According to PET-OMat-S (machine-learned potential), ordered Si0.5Ge0.5 (space group P-3m1, no. 164) (under uniaxial strain of -4.5% in the [0001] direction) has an elastic strain energy of 22.49 meV atom⁻¹ and a uniaxial stress (tension positive) of -7.266 GPa.
At the rSCAN level, In6AlGaS8 (space group Amm2) (remark: doubtful: it includes the strain energy of another functional's geometry) shows a formation energy per atom of -0.7 eV per atom.